Calculated properties

r²SCAN with HSE06 band edges run on Au₃Cu/AlGaSb₂(001) interface (remark: this method failed its lab check) finished: electron barrier = 0.56 eV, hole barrier = 0.29 eV
r²SCAN+rVV10 with HSE06 band edges run on Pm-3m VIr3(110) on R-3m RbErO2(10-14) (remark: this method failed a lab check: a barrier's change between two metals on one substrate; 4f levels left out) finished: electron barrier = 1.67 eV, hole barrier = 3.42 eV